Calculated properties

Within HSE06 hybrid DFT, Cl2F2InK (No. 63) is found to have a calculated smallest direct gap of 4.94 eV.
Within r2SCAN meta-GGA, BeTe3Zn2 (No. 9) is found to have an electron effective mass for density of states calculations of 0.577 m_e, a smallest principal value of the conduction-band effective mass tensor of 0.23 m_e, an electron effective mass in the heaviest direction of 0.65 m_e, an energy of the next band above the CBM at the same k-point, relative to the CBM of 0.09 eV, a DOS effective mass m_d* for holes of 1.305 m_e and a minimum eigenvalue of the hole effective-mass tensor of 0.421 m_e.
NdCdOBr3 (P-3m1) was studied in r2SCAN meta-GGA, where its mass density equals 5.20 g cm⁻³ and its signed distance to the hull of all other phases (positive above) equals 27 meV/atom.
Within r2SCAN meta-GGA, FIO2 (No. 5) is found to have a mass density of 4.49 g cm⁻³, a signed distance to the hull of all other phases (positive above) of 103 meV/atom and a cohesive energy (E_coh) of 2.53 eV atom⁻¹.
LaPt2Sb2Sr (No. 187) was studied in r2SCAN meta-GGA, where its ρ(300 K) equals 36.8 μΩ-cm.
BH4Li (No. 137) was studied in a learned potential, harmonic, on a structure that the potential relaxed and DFT didn't, where its MLIP-predicted lowest ω_opt(Γ) (< 0 if imaginary) equals -189 cm^-1, its highest Γ-point phonon frequency without LO-TO splitting (machine-learning potential) equals 2485 cm^-1, its minimum phonon frequency over cell-doubling q-points with a machine-learned interatomic potential (negative values denote imaginary frequencies) equals -198 cm^-1, its largest imaginary phonon frequency from a machine-learning potential (given as negative, 0 if none) equals -198 cm^-1 and its highest phonon wavenumber calculated with a machine-learning force field equals 2491 cm^-1.
F4N2SrTh2 (No. 139) was studied in r2SCAN, of the electrons alone, where its index of refraction (n) equals 1.973 and its birefringence equals 0.322.
Within self-consistent phonons (a learned potential corrected by PBEsol, on DFT's structure as the potential relaxed it when warm), B2Ti2Zn (No. 65) (temperature: 300) is found to have a lowest static phonon frequency in the supercell at 300 K from SCPH with a PBEsol-corrected machine-learning potential of 91 cm^-1, a static frequency ω of the lowest-lying unit-cell-doubling phonon at T = 300 K by SCPH on a PBEsol-corrected potential of 127 cm^-1, a static frequency of the lowest zone-centre optic mode at 300 K from SCPH using a potential corrected to PBEsol of 196 cm^-1, an anharmonicity score σ^A with nuclear quantum effects at T = 300 K from SCPH using an ML potential corrected to PBEsol of 0.16, an average atomic volume at 300 K calculated within SCPH on a PBEsol-corrected potential of 11.03 Å³/atom and a phonon free energy F_ph (300 K, SCPH, PBEsol-corrected machine-learning force field) of 50.7 meV/atom.
BClSSe2Tl4 (No. 8) was studied in r2SCAN meta-GGA, where its calculated E_g equals 1.57 eV.
Ca3CTe (Pm-3m) was studied in r2SCAN meta-GGA, where its mass density equals 3.43 g cm⁻³, its cohesive energy (E_coh) equals 3.93 eV atom⁻¹ and its Fermi-level density of states equals 0.102 per eV per atom.
Within r2SCAN, averaged at 300 K, CdGa2O4 spinel is found to have a ⟨m_h*⟩ of 1.72 m_e.
Within r2SCAN, of the electrons alone, at long wavelengths, Cl4Li2Zn (No. 121) is found to have an index of refraction (n) of 1.595 and a birefringence of 0.015.
Within r2SCAN meta-GGA, La2MgO10Si3 (No. 2) is found to have a ΔE_f of -3.27 eV atom⁻¹.
As4Si2Th (No. 66) was studied in r2SCAN meta-GGA, where its V/N equals 23.8 Å³/atom.
Within r2SCAN meta-GGA, La2(CN2)F4 (R-3m) is found to have a V/N of 14.7 Å³/atom.
thorutite (O6ThTi2) was studied in an independent-particle absorption spectrum (r2SCAN, shifted to HSE06's gap) (remark: by direct transitions alone, 0.28 eV above the indirect gap), where its E(α = 1 μm⁻¹) equals 4.96 eV.
KNaS2Te (No. 36) was studied in r2SCAN+rVV10, where its total magnetic moment per atom equals 0.00 μB/atom.
B4C3Sc9 (No. 166) was studied in r2SCAN meta-GGA, where its total magnetic moment per atom equals 0.01 μB/atom.
Within r2SCAN meta-GGA, InTh2 (No. 194) is found to have a mass density of 10.54 g cm⁻³, a cohesive energy (E_coh) of 4.99 eV atom⁻¹ and a Fermi-level density of states of 1.448 per eV per atom.
F24In11Ta4 (No. 2) was studied in r2SCAN+rVV10, where its V/N equals 18.0 Å³/atom.
Within linear response in LDA, LiFeAl2 (P4/mmm) is found to have a maximum Stoner factor of 0.87.
Within r2SCAN meta-GGA, Be3GeNi4 (No. 123) is found to have a mass density of 7.22 g cm⁻³, a signed distance to the hull of all other phases (positive above) of 101 meV/atom, a cohesive energy (E_coh) of 4.55 eV atom⁻¹ and a Fermi-level density of states of 0.46 per eV per atom.
TlInS2-II (R-3m) was studied in r2SCAN+rVV10, where its total magnetic moment per atom equals 0.00 μB/atom.
Within HSE06 hybrid DFT, AlHg2Li2P3 (No. 44) is found to have a calculated E_g of 1.11 eV.